First-principles data

Compound & Space group & System & Method & Remark & Result \\
\hline
Cu2HgPbTe4 & I-42m & - & hybrid DFT (HSE06) & - & theoretical electronic band gap 0.0 eV \\
Ca2CO4 & Pnma & lattice fixed to that of Ca2SiO4 & DFT (r2SCAN) & without LO-TO splitting & maximum zone-center phonon frequency (no LO-TO splitting) 980 cm⁻¹ \\
CaMgLa2 & Fm-3m & - & MS-PBEl & - & ΔEf 0.0 eV/atom \\
MoW3O12 & Pm & biaxial ε∥ = -0.8%, (001) plane & SCAN0 & - & theoretical electronic band gap 3.7 eV \\